[hybrid DFT (HSE06)] LaYCl₆ (space group #147): calculated bandgap energy = 5.5 eV
[hybrid DFT (HSE06)] YAuTe₂ (space group #156): calculated bandgap energy = 1.1 eV
[hybrid DFT (HSE06)] BiTaO3Se (space group P21/m): calculated bandgap energy = 2.0 eV
[r2SCAN+rVV10] Zn₂InGaTe₄ (space group #40): calculated bandgap energy = 1.4 eV